SCAN run on Ta₆C₂N (P312), neutral vacancy on the C sublattice (site 2 of 2), 27-atom host supercell finished: DOS within ~0.4 eV of EF = 0.348 states/eV per atom